Rb2WBr6 (Fm-3m) by rVV10+U => N(E) within ~0.2 eV of EF 1.136 states/eV per atom
Rb3TaTe4 (I-43m), (001) in-plane biaxial strain of +1.2% by DFT-PBEsol => theoretical band gap 1.31 eV